Computed values

crystal, space group, case, theory, result
CoCu2Pt2, R-3m, -, r²SCAN, minimum optical phonon frequency ω_min at the Γ point (imaginary modes negative) 51.14 cm-1
LaRhIn, P-62m, "(10-10) surface, 19.6 Å film", GGA-PBEsol, E_surf 1.13 J/m2
Co3Si, Pmmn, "(100) surface, 4.0 Å film", r2SCAN+rVV10, net magnetic moment μ 1.26 μ_B/atom
LaPt, -, "(110)-cut slab, around 13 Å in thickness", PBEsol+U, workfunction 3.29 eV
In2GaAs3, P21, "Al substituting for Ga, 1 in 4", r²SCAN, unit cell dimension a 5.976 angstrom; lattice parameter b 5.959 angstrom; lattice parameter c 9.393 angstrom; mean dopant–neighbour distance over the 4 closest atoms 2.468 angstrom; volume change per atom 0.128 %
Cl6HgPt, C2/m, "two-dimensional structure, 1L", PET-OMat-S+D3(BJ) (machine-learned potential), formation energy from the elements -0.66 eV per atom
Au4Rh, I4/m, "(100) facet, slab thickness = 9.5 Å", r²SCAN, workfunction 5.26 eV
AgF5Rh, C2/c, -, PBEsol+DMFT, largest lasting magnetic moment of any d shell in the paramagnetic regime 0.004 μB; largest unscreened (instantaneous) d-shell local moment 0.894 μB
ScVB4, -, "(11-20) film, about 8 Å thick, with Lu for the outermost Sc", MS1, calculated band-gap energy 0.00 eV
CoGe3Ti4, I4/mcm, "(101) facet, slab thickness = 8.8 Å", r²SCAN, E_surf 1.84 J/m2
Mg2O8Sn3, C2/m, -, HSE06, density ρ 5.477 g/cc; average nearest-neighbor distance ⟨dNN⟩ 2.032 angstrom; unit cell dimension a 10.03 angstrom; lattice parameter b 6.121 angstrom; lattice parameter c 5.350 angstrom; angle β between the conventional lattice vectors a and c 100.5 degrees
Sc3Bi2Se, C2/m, "neutral Bi vacancy (site 3 of 3), 36-atom cell", r²SCAN, mean radial displacement of the defect's first coordination shell (positive outward) 0.045 angstrom; largest atomic shift in the host crystal 0.108 angstrom